| formula | space group | case | lab value | theory | remark | result |
|---|---|---|---|---|---|---|
| HNiS2 | Pmn2_1, #31 | - | - | r²SCAN+D3(BJ) | - | reflectance at 589 nm 39.20 %; refractive index at 589 nm 2.997; extinction coefficient at 589 nm 1.935; refractive index at 193 nm 1.503; extinction coefficient at 193 nm 0.959 |
| NiPt | Amm2, #38 | -0.5% strain applied along the [001] axis | - | DFT (r2SCAN) | - | reflectance at 589 nm 67.73 %; refractive index at 589 nm 2.577; extinction coefficient at 589 nm 4.376; refractive index at 193 nm 1.284; extinction coefficient at 193 nm 1.610 |
| Mg4CuGa | I422 | at 2 GPa | - | DFT (PBEsol) | - | reflectance at 589 nm 82.07 %; refractive index at 589 nm 1.453; extinction coefficient at 589 nm 5.138; refractive index at 193 nm 0.307; extinction coefficient at 193 nm 1.636 |
| In3Al3N5Sb | P3m1 | - | - | DFT (r2SCAN) | - | reflectance at 589 nm 34.87 %; refractive index at 589 nm 1.426; extinction coefficient at 589 nm 1.695; refractive index at 193 nm 1.776; extinction coefficient at 193 nm 1.449 |
| CuNbS3 | P2_1/m, #11 | - | - | r²SCAN+D3(BJ) | - | reflectance at 589 nm 43.28 %; refractive index at 589 nm 4.106; extinction coefficient at 589 nm 1.699; refractive index at 193 nm 1.875; extinction coefficient at 193 nm 2.000 |
| WMo4Si3 | I4/mcm, #140 | - | - | LAK | - | reflectance at 589 nm 50.69 %; refractive index at 589 nm 3.396; extinction coefficient at 589 nm 2.868; refractive index at 193 nm 2.127; extinction coefficient at 193 nm 2.079 |
| copper zinc tin sulphide | Ama2, #40 | +1.6% strain applied along the [100] axis | unstrained Cu2ZnSnS4 (I-4): refractive index = 1.912 (at 193.7 nm, 300 K, spectroscopic ellipsometry) | DFT (r2SCAN) | - | reflectance at 589 nm 22.37 %; refractive index at 589 nm 2.641; extinction coefficient at 589 nm 0.592; refractive index at 193 nm 2.485; extinction coefficient at 193 nm 1.734 |
| Sn2TiSe3Te3 | P3m1, #156 | - | - | r²SCAN+rVV10 | - | reflectance at 589 nm 33.42 %; refractive index at 589 nm 3.100; refractive index at 193 nm 1.384; extinction coefficient at 193 nm 2.072 |
| TiSe5 | Cmcm | +2.4% biaxial strain in the (010) plane, other dimensions held | - | r²SCAN+D3(BJ) | - | reflectance at 589 nm 44.74 %; refractive index at 589 nm 2.517; extinction coefficient at 589 nm 2.419; refractive index at 193 nm 1.095; extinction coefficient at 193 nm 1.368 |
| Ag2HgSnS2Se2 | Amm2, #38 | - | - | TM | doubtful: the cells may differ in a second way, such as a distortion that only some of them made, so their differences needn't come from the stated change | reflectance at 589 nm 28.54 %; refractive index at 589 nm 3.063; extinction coefficient at 589 nm 0.797; refractive index at 193 nm 1.966; extinction coefficient at 193 nm 1.837 |
| CaCu2As2 | P4/nmm, #129 | - | - | DFT (PBEsol) | - | reflectance at 589 nm 43.01 %; refractive index at 589 nm 3.470; refractive index at 193 nm 1.676; extinction coefficient at 193 nm 2.285 |
| NaAu3ZrSe2S2 | Cmm2, #35 | at the lattice parameters of NaAg3ZrSe2S2 | - | hybrid DFT (HSE06) | - | reflectance at 589 nm 22.25 %; refractive index at 589 nm 2.772; extinction coefficient at 589 nm 0.185; refractive index at 193 nm 1.942; extinction coefficient at 193 nm 1.158 |
| Ga2AlF6 | C2/m, #12 | - | - | DFT (PBEsol) | doubtful: the result may have an error that comes from the set-up or the analysis | reflectance at 589 nm 4.066 %; refractive index at 589 nm 1.504; extinction coefficient at 589 nm 0.031 |
| MnIr3O8 | R-3m, #166 | - | - | GAM | doubtful | reflectance at 589 nm 15.57 %; refractive index at 589 nm 1.925; extinction coefficient at 589 nm 0.751; refractive index at 193 nm 1.951; extinction coefficient at 193 nm 1.784 |
| PtPdNiGa | Pmmm, #47 | - | - | OFR2 | - | reflectance at 589 nm 66.73 %; refractive index at 589 nm 3.046; extinction coefficient at 589 nm 4.501; refractive index at 193 nm 1.635; extinction coefficient at 193 nm 1.824 |
| KAgCl3 | C2/c, #15 | - | - | DFT (r2SCAN) | doubtful: two programs disagree under PBEsol | reflectance at 589 nm 9.383 % |
| Cs2HgF6 | Fm-3m, #225 | - | - | DFT (r2SCAN) | - | reflectance at 589 nm 8.980 %; refractive index at 589 nm 1.636; extinction coefficient at 589 nm 0.491; refractive index at 193 nm 1.534; extinction coefficient at 193 nm 0.001 |
| W5Mo7 | P2/m | +2% biaxial strain in the (001) plane | - | DFT (PBEsol) | - | reflectance at 589 nm 59.40 %; refractive index at 193 nm 0.885 |
| Ca4WSnO8 | P4/mmm | - | - | DFT (r2SCAN) | - | reflectance at 589 nm 7.157 %; refractive index at 589 nm 1.720; extinction coefficient at 589 nm 0.107; refractive index at 193 nm 2.287; extinction coefficient at 193 nm 0.583 |
| Ni3AlGe2 | P4/mmm | at 2.5 GPa | - | DFT (r2SCAN) | - | reflectance at 589 nm 47.80 %; refractive index at 589 nm 2.097; extinction coefficient at 589 nm 2.545; refractive index at 193 nm 1.677; extinction coefficient at 193 nm 2.735 |
| Sc2Zn | I4/mmm, #139 | at the lattice parameters of Sc2Ag | - | DFT (LDA) | - | reflectance at 589 nm 51.23 %; refractive index at 589 nm 2.450; extinction coefficient at 589 nm 2.862; refractive index at 193 nm 0.691; extinction coefficient at 193 nm 2.189 |
| AgCu3 | P4/nmm, #129 | - | - | DFT (PBEsol) | - | reflectance at 589 nm 70.87 %; refractive index at 589 nm 1.175; extinction coefficient at 589 nm 3.377; extinction coefficient at 193 nm 1.562 |
| YAsTe | Pnma, #62 | +3% [001]/[100] shear strain | - | DFT (PBEsol) | doubtful | reflectance at 589 nm 35.53 %; extinction coefficient at 589 nm 1.672 |
| MnNbO3 | R-3c, #167 | - | - | DFT (PBEsol) | - | reflectance at 589 nm 21.05 %; refractive index at 589 nm 2.256; extinction coefficient at 589 nm 0.911; refractive index at 193 nm 2.009; extinction coefficient at 193 nm 1.301 |
| TaRh | Pm-3m, #221 | - | - | DFT (PBEsol) | doubtful: two programs disagree under PBEsol | reflectance at 589 nm 39.30 %; extinction coefficient at 589 nm 1.955; refractive index at 193 nm 1.258; extinction coefficient at 193 nm 2.782 |
| Mo2Al3 | I4/mmm, #139 | pressurized to 1.5 GPa | - | DFT (PBEsol) | - | reflectance at 589 nm 56.21 %; refractive index at 589 nm 2.998; extinction coefficient at 589 nm 3.376; refractive index at 193 nm 1.807; extinction coefficient at 193 nm 3.050 |
| lead metagermanate | Pmmn, #59 | - | PbGeO3 (phase not stated): refractive index = 2.042 (mean index) | HSE06+BSE | - | reflectance at 589 nm 17.39 %; refractive index at 589 nm 2.431 |
| RaO10 | P4/mmm, #123 | - | - | r²SCAN-L | - | reflectance at 589 nm 28.72 %; refractive index at 589 nm 2.950; extinction coefficient at 589 nm 0.975; refractive index at 193 nm 0.931; extinction coefficient at 193 nm 0.273 |
| SnPTe3 | P2_1/m, #11 | at the lattice parameters of SnAsTe3 | - | DFT (r2SCAN) | - | reflectance at 589 nm 52.07 %; refractive index at 589 nm 3.370; extinction coefficient at 589 nm 3.004; refractive index at 193 nm 0.992; extinction coefficient at 193 nm 1.918 |
| BaRhRuSn2 | P4/nmm, #129 | - | - | DFT (r2SCAN) | - | reflectance at 589 nm 57.74 %; extinction coefficient at 589 nm 3.226; refractive index at 193 nm 1.788; extinction coefficient at 193 nm 1.620 |
| trigonal Se | P3121 | +1.5% shear strain between [11-20] and [0001] | unstrained Se (trigonal, P3121): refractive index = 2.737 (single crystal, at 1150 nm, in the basal plane, 296 K) | mBJ | - | reflectance at 589 nm 28.84 %; refractive index at 589 nm 3.289; extinction coefficient at 589 nm 0.301; refractive index at 193 nm 1.885; extinction coefficient at 193 nm 0.905 |
| TaTi3C2Ge2 | Pmm2, #25 | - | - | r²SCAN-L | - | reflectance at 589 nm 48.27 %; refractive index at 589 nm 3.686; extinction coefficient at 589 nm 2.558; refractive index at 193 nm 1.420; extinction coefficient at 193 nm 2.574 |